Simulation summary

crystal  space group  functional  remark  mixing energy relative to PbCdS2 and PbCdSe2 in the P4/mmm structure [meV atom⁻¹]
PbCdSeS  I-4m2  PBE  doubtful: it includes the strain energy of another functional's geometry  7.473
Cd2Pb2Se3S  I4/mmm  MACE-MPA-0 (machine-learned potential)  doubtful: the cell and its end members may not have kept one structure  -8.679